First-principles data

calcium hydride bromide (P4/nmm) was studied in r2SCAN+rVV10, where its energy of formation equals -1.55 eV per atom.

B6Hf3Nb2 (Cmmm) was studied in r2SCAN, where its energy of formation equals -0.89 eV per atom.

potassium hexafluoroantimonate(V) (R-3) was studied in LDA, where its energy of formation equals -2.73 eV per atom.

Within r2SCAN+rVV10, MoO6W (P-1) is found to have an energy of formation of -2.16 eV per atom.